First-principles data

- near-interface V_N, SiO2 on the polar faces of GaN, 0.7 Å inside GaN from its N-polar (000-1) interface with SiO2 (interface 2), bonded to 3 Ga and 1 Si: DFT-HSE06 (remark: one site in one model; one charge is only metastable; the defect moves or rebonds away from this site; this method missed its lab check; includes rebonding) configuration coordinate displacement ΔQ for the +1/-1 transition 12.2 amu^½ Å
- alpha-quartz silicon dioxide, B_i, overall spin moment 0 μB when the defect charge is +3, 1 μB when it is +2: DFT-r2SCAN (remark: one charge is never the lowest (negative U); an unsure charge correction) configuration coordinate displacement ΔQ for the +3/+2 transition 5.21 amu^½ Å, largest atom displacement on changing charge state, +3/+2 0.84 angstrom
- diamond (carbon), Li_C, overall spin moment 2 μB when the defect charge is -1, 1 μB when it is -2: DFT-HSE06 configuration coordinate displacement ΔQ for the -1/-2 transition 0.54 amu^½ Å, largest atom displacement on changing charge state, -1/-2 0.14 angstrom
- gallium(III) nitride, (S_N + Vac_N) complex, overall spin moment 1 μB when the defect charge is +1, 0 μB when it is 0: DD-r²SCAN configuration coordinate displacement ΔQ for the +1/0 transition 2.71 amu^½ Å, largest atom displacement on changing charge state, +1/0 0.18 angstrom
- tetragonal STO, Os_Ti, overall spin moment 1 μB when the defect charge is -1, 0 μB when it is -2: DFT-HSE06 (remark: depends on the cell's size; may include a distortion of the host itself) configuration coordinate displacement ΔQ for the -1/-2 transition 1.33 amu^½ Å, largest atom displacement on changing charge state, -1/-2 0.05 angstrom
- magnesia, C_O, overall spin moment 1 μB when the defect charge is -1, 0 μB when it is -2: DFT-r2SCAN configuration coordinate displacement ΔQ for the -1/-2 transition 1.19 amu^½ Å, largest atom displacement on changing charge state, -1/-2 0.07 angstrom
- 3C-SiC (F-43m), Pt on Si's site, net spin 1 μB at charge +1 and 2 μB at charge 0: DD-r²SCAN (remark: the spin is unsure) configuration coordinate displacement ΔQ for the +1/0 transition 0.74 amu^½ Å, largest atom displacement on changing charge state, +1/0 0.06 angstrom
- baddeleyite-type hafnia, (Vac_Hf + Vac_O) complex, O sublattice position coordinated by 3 Hf atoms, mean separation 2.08 Å, total spin magnetization 1 μB (charge state -1), 0 μB (charge state -2): DD-r²SCAN (remark: one charge is never the lowest (negative U)) configuration coordinate displacement ΔQ for the -1/-2 transition 3.49 amu^½ Å, largest atom displacement on changing charge state, -1/-2 0.34 angstrom